| Crystal | Space group | Functional | Shortest center-to-vertex distance in the Mg coordination polyhedron [Å] | Maximum distance from Mg to its first-shell neighbors [Å] |
|---|---|---|---|---|
| MgPb3S4 | C2/m | HSE06 | 2.640 | 2.729 |